Simulation summary

Formula & Space group & Case & Functional & Remark & Surface energy [J/m²] \\
\hline
Be4ZrN4 & I4/m & (110) surface & r2SCAN meta-GGA & - & 1.75 \\
Sc4Pt4BiSb3 & P-43m & (111) surface & r2SCAN meta-GGA & may be polar & 1.45 \\
SrPb$_{3}$OSe$_{3}$(101) & P4/mmm & - & r2SCAN+rVV10 & perhaps lowered by a distortion & 0.20 \\
La$_{2}$MoO$_{6}$(110) & P2$_{1}$/c & - & r2SCAN meta-GGA & - & 0.60 \\
NaSrMgBiSe & P4/nmm & (111) surface & r2SCAN+rVV10 & - & 0.57 \\
Cu$_{7}$Ge$_{8}$Sb$_{5}$S$_{24}$(111) & P1 & - & r2SCAN+rVV10 & may be polar & 0.45 \\
AgAlI4 & I-4 & (101) surface & r2SCAN meta-GGA & - & 0.13 \\
Mn$_{22}$GaB$_{6}$(121) & Imm2 & - & r2SCAN meta-GGA & - & 2.01 \\
Zr$_{2}$Mo$_{6}$N$_{3}$(010) & Pmma & - & r2SCAN meta-GGA & - & 1.68 \\
YCoC & P42/mmc & (101) surface & r2SCAN meta-GGA & - & 1.90 \\
NaIn$_{3}$(001) & C2/m & - & r2SCAN meta-GGA & - & 0.43 \\
Mg$_{2}$HfZrO$_{6}$(10$\bar{1}$4) & R3 & - & r2SCAN meta-GGA & - & 1.19 \\
ScAlNb$_{2}$N$_{4}$(10$\bar{1}$3) & P$\bar{3}$m1 & - & r2SCAN meta-GGA & - & 2.51 \\
ZrRuSe(111) & F$\bar{4}$3m & - & r2SCAN meta-GGA & - & 1.49 \\
Sc$_{4}$Co$_{2}$Pd$_{5}$Sn$_{4}$(100) & P$\bar{4}$2m & - & r2SCAN meta-GGA & - & 1.45 \\
GaGe2Sb & I-42d & (112) surface & r2SCAN+rVV10 & - & 0.79 \\
Ba2PI & R-3m & (0001) surface & r2SCAN meta-GGA & - & 0.33 \\
ZnHf$_{2}$O$_{5}$(023) & Cmcm & - & r2SCAN meta-GGA & - & 1.09 \\
Rb$_{2}$Au$_{3}$In(001) & Pmma & - & r2SCAN meta-GGA & - & 0.43 \\
Ni$_{3}$PdP$_{2}$(0001) & P$\bar{6}$2m & ISPIN = 1 & r2SCAN meta-GGA & - & 1.17 \\
HfTcSb(110) & F$\bar{4}$3m & - & r2SCAN meta-GGA & - & 1.25 \\
BiHg$_{3}$Se$_{4}$Br(10$\bar{1}$3) & P6$_{3}$mc & - & r2SCAN+rVV10 & perhaps lowered by a distortion & 0.39 \\
In$_{5}$BiSb$_{3}$As(11$\bar{2}$3) & R3m & - & r2SCAN+rVV10 & - & 0.52 \\
NaRaP(10$\bar{1}$0) & P$\bar{6}$2m & - & r2SCAN meta-GGA & - & 0.58 \\